Computed values

crystal; system; theory; remark; shortest F_ads–Ta_surf bond distance [Å]; largest-magnitude change in C-F bond length on adsorption (signed) [Å]; largest-magnitude change in C-H bond length on adsorption (signed) [Å]
CH3F adsorbed on bare cubic TaN(100), distorted; coverage 0.65 per nm², intact; r²SCAN+rVV10; "the thin slab distorts; the surface is metastable, as it has a lower form; at best metastable, as a reacted form is lower in r2SCAN+rVV10"; 2.31; 0.043; -0.004